DFT results

[HISS] Cu2CdSnS3Se (Cm), neutral Sn-on-S antisite (site 1 of 2), 32-atom cell: theoretical largest gap near E_F = 0.427 eV, theoretical occupied-unoccupied gap = 0.427 eV
[HSE12s] NpTe (Fm-3m), (110) surface, 8.6 Å film (remark: doubtful: this k-mesh is coarse for a metal): work function φ = 3.20 eV
[GW (G0W0 from r²SCAN)] MnB2GeO6 (R-3, #148), Si atom occupying a B lattice site (Si_B), 1 in 8 (remark: doubtful): theoretical largest gap near E_F = 2.097 eV
[PBEsol] InTi4CuSe8 (I-4m2, #119), neutral Se vacancy (V_Se) (next to 1 In and 3 Ti), 28-atom cell: D(E) averaged from about 0.4 eV below to about 0.4 eV above E_F = 0.664 states/eV per atom, near-E_F spin polarization = 1.80 %, total spin moment per cell = 0.451 μB, largest atomic spin magnetic moment = 0.549 μB
[r2SCAN] PdAg3Pt8Ge4 (Cm, #8): average nearest-neighbor distance around Pd (CN = 13) = 2.879 Å, average nearest-neighbor distance around Ag (CN = 13) = 2.910 Å
[r2SCAN] TbSeO3Cl (Pnma), (010) surface, 3.5 Å film: ionisation energy = 5.67 eV
[HSE06] Ni2V4P3, (010) film, about 10 Å thick ({10-10} on the underlying hexagonal axes), with W for the outermost V: work function φ = 4.24 eV
[HSE06] TiNbAu (P4/nmm), neutral Nb-on-Ti antisite, 24-atom cell, from the pure elements (remark: doubtful: it includes the strain energy of another functional's geometry): defect formation enthalpy ΔH_f = 0.42 eV
[r²SCAN+D3(BJ)-ATM] GaInAg2Y4 (R-3m, #166), (11-20) face, 7.7 Å film: surface energy = 1.21 J/m^2
[HSE06] In3Pt2Y2 (C2/m, #12), neutral Pt vacancy (V_Pt), 28-atom cell, from the pure elements (remark: doubtful: it includes the strain energy of another functional's geometry): defect formation enthalpy ΔH_f = 2.51 eV
[r2SCAN] Pt3W (P6_3/mmc, #194), (0001) face, 9.2 Å film: mean NN distance = 2.686 Å, distance between the top and bottom atomic planes of the slab = 6.929 Å, closest atom–atom distance = 2.670 Å
[MACE-MPA-0 (machine-learned potential)] Al5Zn2Sr (Immm, #71), Ga atom occupying an Al lattice site (Ga_Al) (7-fold site), 1 in 20: substitution energy E_sub = -0.12 eV
[HSE06] Ra2TeH2, (101) film, about 8 Å thick (on the ordered crystal's own axes): ionisation energy = 3.02 eV
[HSE06] Pd3Ir (I4/mmm, #139), neutral O in an interstitial position (O_i), 32-atom cell: D(E) averaged from about 0.4 eV below to about 0.4 eV above E_F = 0.869 states/eV per atom
[PBEsol] ULiN2 (I4_1/amd, #141), (001) face, 8.3 Å film: mean NN distance = 2.181 Å, distance between the top and bottom atomic planes of the slab = 5.573 Å, closest atom–atom distance = 2.164 Å
[PBEsol] Al4Co2TaTi (Pmm2, #25): theoretical energy band gap = 0.00 eV
[HSE06] AuAg3Se2 (R32, #155), (10-10) face, 8.4 Å film (remark: doubtful: it includes the strain energy of another functional's geometry): surface energy = 0.15 J/m^2
[r²SCAN+rVV10+SOC] Ta3Hf2 (C2/m, #12) (remark: doubtful: it includes the strain energy of another functional's geometry): formation energy = 0.12 eV atom⁻¹
[r2SCAN] Pt5Cr (Amm2, #38), Mo atom occupying a Cr lattice site (Mo_Cr), 1 in 6: substitution energy E_sub = -0.39 eV
[PBEsol] Ti2AlC (R-3m), neutral Ti vacancy, 28-atom cell, from the pure elements: defect formation enthalpy ΔH_f = 5.24 eV
[r2SCAN] Sc6Sb2As3Te (C2/m, #12), neutral Sc self-interstitial (Sc_i), 36-atom cell: D(E) averaged from about 0.4 eV below to about 0.4 eV above E_F = 0.410 states/eV per atom
[r²SCAN+rVV10] ordered WS0.25Te1.75 (P1, #1), Mo atom occupying a W lattice site (Mo_W) (site 1 of 4), 1 in 8: cell length a = 3.489 Å, b = 6.039 Å, c-axis lattice parameter = 14.56 Å, avg. dopant–NN distance (6 neighbors) = 2.671 Å, lattice volume change on a per-atom basis = 0.018 %
[r2SCAN] Zn5CdO6 (P31m, #157), neutral Cd on the Zn site (Cd_Zn) (site 1 of 2), 36-atom cell: average outward relaxation of the first-neighbor shell around the defect = 0.188 Å, largest atomic shift in the host crystal = 0.224 Å
[r²SCAN+D3(BJ)] HgNO3I (Pnma), sheet, 2 layers: conduction band minimum below the vacuum level = 4.06 eV